First-principles data

mBEEF gives a sheet of Hf3TiS5Se3 in Cm (2 layers) an electron affinity of 5.63 eV.
DFT-LDA predicts that a neutral Pb vacancy in La5Pb3Sb in P63/mcm (36-atom cell, from the pure elements) (remark: doubtful: it includes the strain energy of another functional's geometry) has a ΔEf of 2.65 eV.
DFT (r2SCAN) gives a platinum-for-cobalt substitution in monoclinic La3Co2Sn7 in P2/m (1 out of 4) a substitution energy of -1.50 eV.
DFT (PBEsol) gives SrHOBr in P63mc a formation energy of -2.11 eV/atom.
hybrid DFT (HSE06) gives Sn5CdTeSe5 in Cm (remark: doubtful: it includes the strain energy of another functional's geometry) a mixing enthalpy with respect to C2/m Sn5CdSe6 and C2/m Sn5CdTe6 of 2.318 meV per atom.
SevenNet-l3i5 (machine-learned potential) predicts that tetragonal MgCo2B2 in I4/mmm has an elastic stiffness c44 of 39.33 GPa, a νH of 0.349, a longitudinal wave velocity of the polycrystalline aggregate of 7.013 km/s, a shear sound speed (polycrystalline) of 3.374 km/s and a ΘD (elastic) of 516.2 K.
r2SCAN+SOC predicts that neutral antisite scandium on the silver sublattice (next to 11 Ag and 1 Sc) in tetragonal ScAg8 in I4/mmm (27-site supercell) has a near-Fermi-level density of states (DOS, window half-width ≈ 0.4 eV) of 0.491 states/eV per atom.
DFT (PBEsol) predicts that a silicon-for-indium substitution in monoclinic Sr3MgIn in C2/c (1 out of 6) has a substitution energy of 0.37 eV.
DFT (r2SCAN) predicts that the (100) surface of SrIr2Si2 in P4/nmm (6.2 Å film) has an E_surf of 1.36 J/m².
hybrid DFT (HSE06) gives a (11-20) slab of trigonal K3Cl2I in P-3m1 (slab thickness = 11.4 Å) an IP of 5.90 eV.
DFT (PBEsol) predicts that a molybdenum-for-bismuth substitution in monoclinic La4GeBiTe2 in P2/m (1 out of 4) has a substitution energy of 4.57 eV.
WC gives a (001) slab of monoclinic WPt3Ni in C2/c (slab thickness = 8.8 Å) a calculated bandgap of 0.00 eV.
LDA+U gives a two-dimensional crystal of trigonal manganese(II) fluorosulfate in P-3 (number of layers: 1) a cleaving energy of 0.29 J/m².
DFT (PBEsol) gives a (100) slab of tetragonal PtCu2Al in I-4m2 (slab thickness = 7.5 Å) an E_surf of 1.90 J/m².
PET-OMAD-S (machine-learned potential) gives a (110) slab of orthorhombic cesium peroxide in Cmce (slab thickness = 8.0 Å) an E_surf of 0.22 J/m².
DFT (r2SCAN) gives rhombohedral BaB2SnO6 in R-3 a lattice constant a of 5.047 Å and a cell length c of 17.58 Å.
DFT-LDA gives a (110) film of ZrAg4 (about 14 Å thick ({210} on the underlying cubic axes), with Au for the outermost Ag) a near-Fermi-level density of states (DOS, window half-width ≈ 0.2 eV) of 0.433 states/eV per atom.
TM predicts that a neutral platinum vacancy (next to 4 Pt and 8 Zn) in monoclinic RhPt5Zn6 in P2/m (24-site supercell, all Δμ = 0 relative to the elemental phases) (remark: doubtful: it includes the strain energy of another functional's geometry) has a ΔEf of 1.82 eV.
SOGGA predicts that a neutral Zr vacancy in Sr2ScZrO6 in P21/c (40-atom cell, from the pure elements) (remark: doubtful: it includes the strain energy of another functional's geometry) has a ΔEf of 17.10 eV.
DFT-LDA predicts that the (110) surface of TiSnS4 in Imma (10.0 Å film) has an E_surf of 0.45 J/m².
DFT (r2SCAN) gives the (100) surface of HfNi2Cu in I4/mmm (5.6 Å film) an average nearest-neighbor distance ⟨dNN⟩ of 2.533 Å, a slab thickness between the outermost nuclei of 3.984 Å and a smallest interatomic separation of 2.446 Å.
DFT (PBEsol) predicts that Cd2Zn3S3Se2 in Imm2 has a bulk modulus B0 of 66 GPa.
v2-sregTM predicts that In substituting for Ge in Ca2GeO4 in Fddd (1 in 4) has a cell spin magnetic moment of 1 Bohr magnetons and a maximum local spin moment of 0.160 Bohr magnetons.
HISS gives a (110) slab of cubic strontium hexafluorogermanate in Fm-3m (slab thickness = 5.9 Å) (remark: doubtful: it includes the strain energy of another functional's geometry) an E_surf of 0.51 J/m².
r2SCAN+rVV10 gives the (010) surface of Zr2CoGa in P21/m (5.6 Å film) a near-Fermi-level density of states (DOS, window half-width ≈ 0.2 eV) of 0.966 states/eV per atom.
DFT (PBEsol) predicts that a manganese-for-titanium substitution in B2 TiRu in Pm-3m (12.5% Mn doping) has a near-Fermi-level density of states (DOS, window half-width ≈ 0.4 eV) of 0.470 states/eV per atom, an electron spin polarization in an energy window around EF of 41.02 %, a cell spin magnetic moment of 3.557 Bohr magnetons and a maximum local spin moment of 3.238 Bohr magnetons.
DFT (PBEsol) gives neutral antisite gold on the tin sublattice (next to 4 Au and 8 Pd) in tetragonal Pd7Au6Sn3 in P4/mmm (32-site supercell, all Δμ = 0 relative to the elemental phases) a ΔEf of 0.89 eV.
DFT (PBEsol) gives a neutral nitrogen vacancy (site 3 of 4) in trigonal Nb3VN4 in P3m1 (32-site supercell) a near-Fermi-level density of states (DOS, window half-width ≈ 0.4 eV) of 0.620 states/eV per atom.
r2SCAN+SOC gives a (010) slab of orthorhombic ZrPt4Pd in Cmcm (slab thickness = 5.9 Å) a calculated bandgap of 0.00 eV.
DFT (r2SCAN) gives a (100) slab of monoclinic Co5NiAl6 in P2/m (slab thickness = 18.0 Å) an E_surf of 2.24 J/m².
SevenNet-0 (machine-learned potential) gives rhombohedral Sc4Pt2Ag in R-3m a lowest optical-branch frequency at the BZ center (negative for an imaginary mode) of 55.50 cm-1.
HSE12s gives a (11-20) slab of rhombohedral BaSrPtGe in R3m (slab thickness = 11.0 Å) (remark: doubtful: it includes the strain energy of another functional's geometry) an E_surf of 0.59 J/m².